Calculated properties

## CuVO3 (space group Cm)
GGA-PBEsol results
calculated band gap: 0.99 eV

## lead diselenide (space group I4/mcm), Ge at the Se position (Ge(Se)), 1 out of 16
r²SCAN results
substitution energy: 1.64 eV

## In2AlGa2P3S3 (space group Pmm2)
PET-MAD-S 1.6 (machine-learned potential) results
volume: 23.2 Å³/atom

## TiZn2Al5 (space group P-1)
r²SCAN results
lattice constant a: 3.860 Å
lattice constant b: 3.899 Å
lattice constant c: 8.680 Å
density: 4.108 g/cm³
mean distance to the nearest neighbour: 2.629 Å
mean distance from Ti to its 12 nearest neighbours: 2.800 Å

## CaMgCu2P2 (space group P-3m1), (11-20)-oriented surface, slab thickness = 7.9 Å
rMS-RPBEl results
electron affinity: 2.89 eV

## CsK2InBr4 (space group I4/mmm)
GGA-PBEsol results
elastic Debye temperature: 136.9 K

## Zn2Si2PSb3 (space group C2)
GGA-PBEsol results
density: 4.890 g/cm³
mean distance to the nearest neighbour: 2.416 Å
lattice constant a: 12.82 Å
lattice constant b: 5.890 Å
lattice constant c: 5.843 Å
β of the conventional cell: 116.1 °

## Sn4Ge4Se7S5 (space group P1)
rev-vdW-DF2 results
volume: 26.5 Å³/atom

## PbSn5Te6 (space group C2/m), (010) surface, 6.7 Å film
r²SCAN results
surface energy: 0.47 J/m2

## Ag4Al3 (space group R3m), neutral native Ag interstitial (Ag(i)), 28-site supercell
DFT-LDA results
remark: doubtful
density of states within about 0.4 eV of the Fermi level: 0.255 states/eV per atom

## Y5Au4Al (space group P4/mmm), (101)-oriented surface, slab thickness = 13.9 Å
HSE results
work function: 3.50 eV

## Ba2VS4 (space group I4/mmm), (100)-oriented surface, slab thickness = 11.5 Å
r²SCAN results
work function: 4.41 eV

## MgC2 (space group P42/mnm)
HSE results
calculated widest gap near the Fermi level: 3.791 eV
calculated gap between filled and empty levels: 3.791 eV

## Hf2NiAsP (space group P6_3/mmc), Pt at the Ni position (Pt(Ni)), 1 out of 6
MACE-MPA-0 (machine-learned potential) results
substitution energy: 0.81 eV

## HfZr3Bi4 (space group Pmmn), Sn substituting for Bi (site 1 of 3), 1 in 16
r²SCAN results
substitution energy: 0.20 eV

## Nowotny–Juza lithium zinc arsenide, (110)-oriented surface, slab thickness = 8.3 Å
GGA-PBEsol results
electron affinity: 3.04 eV